With DFT-r2SCAN, we obtain for HfZrO4 in P4/nbm, tetragonal a spin-orbit-corrected cohesive energy E_coh of 7.55 eV/atom.

Calculations on Ca2HfO4 in Pbam, orthorhombic with DFT-r2SCAN yield a spin-orbit-corrected cohesive energy E_coh of 6.60 eV/atom.

Calculations on Y2Hf2O5S2 in I4/mmm, tetragonal with DFT-r2SCAN yield a spin-orbit-corrected cohesive energy E_coh of 7.05 eV/atom.

With r2SCAN+rVV10, we obtain for PtB2S4O16 in P-1, triclinic a spin-orbit-corrected cohesive energy E_coh of 4.77 eV/atom.

Calculations on Li2Ta4O11 in R-3c, rhombohedral with DFT-r2SCAN yield a spin-orbit-corrected cohesive energy E_coh of 6.77 eV/atom.

Calculations on LaIr2O6 in P-31m with DFT-r2SCAN yield a spin-orbit-corrected cohesive energy E_coh of 5.43 eV/atom.

With DFT-r2SCAN, we obtain for Y3IrO7 in Cmcm, orthorhombic a spin-orbit-corrected cohesive energy E_coh of 6.46 eV/atom.

Calculations on WO3 in Cmcm, orthorhombic with DFT-r2SCAN yield a spin-orbit-corrected cohesive energy E_coh of 6.32 eV/atom. As measured, WO3 (P21/c) has a cohesive energy of 2439.8 kJ/mol, or 6.3217 eV per atom (standard enthalpy of atomisation at 298 K).

Calculations on LiTaSiO5 in C2/c, monoclinic with DFT-r2SCAN yield a spin-orbit-corrected cohesive energy E_coh of 6.47 eV/atom.

Calculations on Ta2O5 in Pmma, orthorhombic with DFT-r2SCAN yield a spin-orbit-corrected cohesive energy E_coh of 7.22 eV/atom. When Ta2O5 (phase not stated) is measured, the cohesive energy is 7.16 eV per atom (atomization enthalpy at 298 K, from measured heats, thermochemical cycle).

Calculations on La6IrO12 in R-3, rhombohedral with DFT-r2SCAN yield a spin-orbit-corrected cohesive energy E_coh of 6.49 eV/atom.